Calculated properties

germanium vacancy close to the interface between SiO2 and Si0.75Ge0.25(110) strained to the Si lattice constant, 2.6 Å deep in Si0.75Ge0.25, measured from interface 2, 4-fold coordinated by Si by DFT (r2SCAN) (remark: one site in one model; shallow levels aren't counted; includes a wider rearrangement of the stack; the defect moves or rebonds away from this site) -> equilibrium charge state with EF = E_VBM of Si0.75Ge0.25 0.00 e, stable defect charge state at EF = EC of Si0.75Ge0.25 -1 e